Computed values

A (001) surface slab of CuNb2 (about 9 Å thick, with Cr for the outermost Nb) was studied in v2-sregTM, where its WF equals 3.98 eV.

A neutral Se vacancy (site 3 of 3) in Sc6PtSe5 (space group C2/m) (36-atom cell) was studied in HLE17, where its density of states within about 0.4 eV of the Fermi energy equals 0.695 states/eV per atom.

The (100) surface of InGa4As4Sb (space group Imm2) (8.3 Å film) was studied in mTASK, where its conduction band minimum below the vacuum level equals 3.34 eV.

Within HSE06, a neutral N vacancy (next to 3 Hf and 3 Zr) in Hf3ZrC3N (space group Cm) (48-atom cell, from the pure elements) (remark: doubtful: it includes the strain energy of another functional's geometry) is found to have a formation energy E_f of 3.13 eV.

The (110) surface of BaSrAgBi (space group F-43m) (8.6 Å film) was studied in HSEsol, where its conduction band minimum below the vacuum level equals 2.87 eV.

The neutral point defect V_O (site 12 of 12) in Al5CdGa5O16 (space group Cm) (27-atom cell, from the pure elements) was studied in MACE-MPA-0 (machine-learned potential), where its formation energy E_f equals 4.79 eV.

CoNi9Zr2 (space group P4/mmm) was studied in PBEsol, where its density of states within about 0.4 eV of the Fermi energy equals 0.782 states/eV per atom, its spin polarization around the Fermi energy equals -57.34 % and its max. atomic spin moment m_s equals 2.019 Bohr magnetons.

Within HSE06, the (100) face of CoSnY (space group Pnma) (3.6 Å film) is found to have a calculated smallest valence-to-conduction band gap at the same k-point of 0.669 eV.

The neutral point defect V_Ga (site 1 of 3) in Al2As6Ga5P (space group I-4m2) (28-atom cell, from the pure elements) was studied in PBEsol, where its formation energy E_f equals 3.43 eV.

The (010) face of La2SiZn (space group P2_1/m) (6.2 Å film) was studied in vdW-DF3-opt1 (remark: doubtful: it includes the strain energy of another functional's geometry), where its E_surf equals 1.12 J/m².

Within r2SCANh, Ag3PSe4 (space group Pmn21) is found to have a calculated widest band gap in the vicinity of the Fermi level of 1.463 eV and a calculated energy separation between the highest filled and lowest empty states of 1.463 eV.

The (11-20) surface of CaYSeS (space group R3m) (4.0 Å film) was studied in r2SCAN, where its WF equals 2.45 eV.